Simulation summary

[HSE06 on r²SCAN geometries] a-InGaZnO4 cooled at a rate of 270 × 10¹² K/s, O atom (bonded to 2 In and 2 Zn at 1.98 to 2.13 Å), defect-free, quenched sample 4 (remark: such values missed their lab check; a learned potential made the glass): NQCC C_Q for ¹⁷O = -1.20 MHz